Computed values

DFT-PBEsol predicts that HfTi3N4 (Cmmm, #65) (-1% isotropic strain within the (001) plane) has a maximum first-shell bond length around hafnium of 2.175 Å and an out-of-plane strain ε_⊥ for the (001) orientation of 0.665 %.
DFT-PBE gives Ti2Ta2NbRu5 (P4/mmm, #123) (remark: doubtful: it includes the strain energy of another functional's geometry) a heat of formation of -0.47 eV atom⁻¹.